BaIn2Sn9 (R-3m)
functional: r2SCAN meta-GGA
Fermi-level DOS projected onto Ba 5d orbitals (per eV per Ba atom): 0.44
Fermi-level DOS projected onto In 5s orbitals (per eV per In atom): 0.14
Fermi-level DOS projected onto In 5p orbitals (per eV per In atom): 0.38
Fermi-level DOS projected onto Sn 5s orbitals (per eV per Sn atom): 0.10
Fermi-level DOS projected onto Sn 5p orbitals (per eV per Sn atom): 0.39